{"formula": "LaBa2O3F", "sg": "P4/nmm", "xc": "HSE06 hybrid DFT", "theoretical E_g^dir [eV]": 3.923}